Calculated properties

DFT (PBEsol) run on α-cristobalite SiO₂(101) surface with 4.9 single silanol groups per nm², band of the rock of CH3 bonded to two Al (the lower in wavenumber of 2 such; one mode per cell) at the reacting site after the step O-SiMe3* + Al2Me6 → O-Al2Me5* + SiMe4 (earlier: SiMe3(NMe2) binds at O-H and loses NMe2 as HNMe2), 1.6 nm² cell (remark: not checked against measurements; the product may have lower forms; rough, from few k-points) finished: absolute IR intensity A per cell (E ∥ surface, both directions summed) = 52 km/mol